First-principles data

| Formula | Space group | Theory | Remark | Result |
|---|---|---|---|---|
| Y8C2BiSb3 | Amm2 | DFT-LDA | doubtful: it includes the strain energy of another functional's geometry | E_form -0.8 eV/atom |
| La2NiZnO6 | C2/m | vdW-DF-cx | - | calculated minimum vertical band gap 0.832 eV |